First-principles data

- H₂PO₄⁻-mediated hydrolysis of the Si–O linkage in the SiO₂ model compound Si(OH)₂F-OSi(OH)₃ under aqueous conditions, microsolvated by 3 extra waters, 1 mol/L etchant, associative route: ωB97M-V/SMD//B3LYP-D4 (remark: this method missed its lab check; the change with temperature is unreliable) Gibbs energy barrier at 80 °C (largest rise from the reactants or any minimum reached first) 61.9 kJ/mol, log10 of the Eyring rate per bond in s⁻¹ (80 °C, 1 mol/L of etchant) 3.7, Gibbs energy barrier at 160 °C (largest rise from the reactants or any minimum reached first) 77.2 kJ/mol, log10 of the Eyring rate per bond in s⁻¹ (160 °C, 1 mol/L of etchant) 3.6
- gas-phase dissociative electron attachment e⁻ + GeEt3 → GeEt2 + C2H5⁻: B2GP-PLYP-D3(BJ)//ωB97X-D3(BJ) (remark: not checked against measurements) thermochemical threshold energy at 0 K 2.28 eV
- regular Si-N bond near the interface of Si3N4 on Si(001), 0.5 Å into the Si from interface 1, total charge 0, reaction: Si-N + H2 → Si-H + H-N: r2SCAN (remark: one path at one site in one model; only H's modes are counted; not checked against measurements) zero-point correction to the forward barrier (with hydrogen) -0.018 eV, zero-point correction to the forward barrier (with deuterium) -0.013 eV, zero-point correction to the reverse barrier (with hydrogen) -0.157 eV, zero-point correction to the reverse barrier (with deuterium) -0.111 eV, zero-point correction to the reaction energy (with hydrogen) 0.139 eV, zero-point correction to the reaction energy (with deuterium) 0.098 eV
- InGaZnO₄ (amorphous, quench rate = 3 K/ps), O atom (bonded to 2 In, 1 Ga and 1 Zn; 2.70 Å from the defect) at an O vacancy holding one H (charge -1; as H on metal; the missing O was bonded to 2 Ga and 1 Zn; nearest metals Zn at 1.4 Å, Ga at 1.4 Å, Ga at 2.0 Å, Zn at 3.4 Å and Zn at 3.7 Å): LAK on r2SCAN geometries (remark: such values missed their lab check; a learned potential made the glass; it may ionize in a larger cell; metals trap two of the electrons, and in HSE06 such forms are almost never as stable as charge +1) quadrupole coupling C_Q of ¹⁷O 2.39 MHz
- (CH₃)₃CNH₂* on Ir(111): rev-vdW-DF2 zero-point energy change on adsorption 0.05 eV, net Bader charge on the adsorbate 0.22 e, work function change on adsorption (one adsorbate per 1.03 nm²) -1.42 eV, highest harmonic wavenumber of the adsorbate 3331 cm-1
- reactant-side complex along the gas-phase abstraction path from IrH(CO)₄ + CH₃ to Ir(CO)₄ + CH₄, spin doublet: PW6B95-D3(BJ)//ωB97X-D3(BJ) (remark: not checked against measurements; strong spin-orbit coupling is left out) enthalpy at 298 K relative to the separated reactants -1.3 kJ/mol
- gas-phase dissociative ionization e⁻ + SiMe2(OSiMe3)2 → (CH3)3SiOSi(CH3)OSi(CH3)3 + CH3⁺ + 2 e⁻, parent molecule: octamethyltrisiloxane: r2SCAN-D4//ωB97X-D3(BJ) (remark: not checked against measurements) thermochemical threshold energy at 0 K 13.89 eV
- barium hafnium oxide Ba₃Hf₂O₇ (space group I4/mmm, #139): HSE06 on r2SCAN+rVV10 geometries calculated band gap 5.19 eV
- isolated Na⁰–Tc⁰ atom pair, lowest-energy electronic state found: scalar-relativistic r2SCAN highest occupied orbital energy (1.8 Å apart) -3.93 eV, highest occupied orbital energy (2 Å apart) -3.75 eV, highest occupied orbital energy (2.2 Å apart) -3.41 eV, highest occupied orbital energy (2.4 Å apart) -3.12 eV
- amorphous In-Ga-Zn oxide (In:Ga:Zn = 10:1:1), O atom (bonded to 3 In; 3.88 Å from the defect) at interstitial H (charge -1; as H on metal; nearest metals In at 1.9 Å, In at 1.9 Å, In at 2.4 Å, Zn at 2.7 Å and In at 3.0 Å): r2SCAN (remark: such values missed their lab check; a learned potential made the glass; usually not the lowest form at this charge) quadrupole coupling C_Q of ¹⁷O 6.06 MHz, field-gradient asymmetry η 0.18
- cleavage of the Sc–O bond by aqueous F⁻ in the Sc(OH)₂(H₂O)-OSc(OH)₂(H₂O) cluster model of Sc₂O₃, 3 additional explicit H₂O, etchant at 1 mol L⁻¹, path starting with binding of the new group at the metal center: ωB97M-V/SMD//B3LYP-D4 (remark: this method missed its lab check; includes the metal's uptake of water; the metal may hold too few waters; forms with a further bridge, which can be much lower, were left out) Gibbs energy of the reactant complex relative to the separated reactants (25 °C) -44.3 kJ/mol, Gibbs energy of the first transition state relative to the separated reactants (Sc-F forms, 25 °C) -5.0 kJ/mol, Gibbs energy of the intermediate relative to the separated reactants (with the bond whole and a new group other than water on the metal, 25 °C) -82.2 kJ/mol, Gibbs energy of the second transition state relative to the separated reactants (Sc-O breaks, 25 °C) -34.5 kJ/mol, Gibbs energy of the product complex relative to the separated reactants (25 °C) -36.7 kJ/mol
- periclase (MgO), arsenic substituting for oxygen (As_O), charge-neutral, 1 unpaired spin: r2SCAN + T-matrix and Boltzmann transport (remark: this method missed its lab check; leaves out scattering by the defect's spin or reorientation) lattice thermal conductivity at 300 K (1e17 defects/cm³) 53.7 W/(m K), lattice thermal conductivity at 300 K (1e18 defects/cm³) 53.2 W/(m K), lattice thermal conductivity at 300 K (1e19 defects/cm³) 49.0 W/(m K), lattice thermal conductivity at 300 K (1e20 defects/cm³) 32.7 W/(m K), lattice thermal conductivity at 300 K (1e21 defects/cm³) 12.5 W/(m K)